DFT results

Compound; Case; Method; Remark; CBM depth below vacuum [eV]
CuAlTe2; sheet, +6% uniaxial strain in its plane, at right angles to a shortest lattice vector; optB88-vdW; -; 4.23
PbI2 (lead iodide); 2D form, +2% in-plane biaxial strain; PBE+D3(BJ); -; 3.97
GeSb2SeTe3; sheet, +1% biaxial strain in its plane; HSE06@PBE; doubtful; 3.79
CaMg2Cl6; sheet; PBEsol; -; 2.69
Sb2Se2Te; 2D form; r²SCAN; doubtful; 4.78
Sb2SSeTe; sheet; PBE; doubtful; 4.15
SnO2 (tin dioxide); 2D form; HSE06; -; 5.42
Sb2Ge3O9; sheet; LDA; -; 2.54
W2MoS3Se3; 2D form, uniaxial strain of +3.6% in the sheet plane, transverse to the shortest primitive vector, no Poisson relaxation; BLYP; doubtful; 3.82
GaSe (gallium selenide); 2D form; LAK; -; 3.68
AlBAs2; sheet, on the lattice of AlBP2; PBEsol; -; 3.53
ZnCl2; sheet; PBE; -; 3.14
Mg2Cd2I5Cl3; 2D form, +2% in-plane biaxial strain; HSE06; -; 3.57
Sn4S5Se3; 2D form, +0.5% in-plane uniaxial strain perpendicular to the shortest lattice vector; PW91; doubtful; 5.13
BiSb3Te6; 2D form; LAK; -; 3.99
ZnSnBr6; sheet; HSE06; -; 5.02
CoCl2 (cobalt chloride); 2D form, uniaxially strained by +0.75% along a shortest lattice vector; PW91; -; 6.07
PtSe2; sheet; PBE; -; 4.34
GeBi2S2Te2; 2D form; PBE; doubtful; 4.83
BiSbTe3; 2D form, +1% in-plane biaxial strain; PBEsol+D3(BJ); -; 4.33
WSe2 (tungsten diselenide); 2D form; PBE; -; 3.55
InS (indium monosulfide); 2D form; rev-vdW-DF2; -; 4.97
MoS2; sheet; r²SCAN; -; 4.40
AlN; sheet, +1.6% biaxial strain in its plane; r²SCAN+rVV10; -; 2.27
GaTe (gallium telluride); 2D form; PBEsol; -; 3.54
InTe (indium monotelluride); 2D form; HSE06@PBE; -; 3.79
Bi2InSb3Se9; 2D form; HSE06@PBE; doubtful; 4.48
HfS2 (hafnium disulfide); 2D form; r²SCAN; -; 5.03
Mo2S3Te; 2D form; HSE06; doubtful; 3.51
GeO; sheet; r²SCAN; -; 3.20
As4S3Se3; 2D form, -1% in-plane biaxial strain; PBE+D4; doubtful; 4.22
VS2 (vanadium disulfide); 2D form, +1% in-plane biaxial strain; PBE; -; 5.88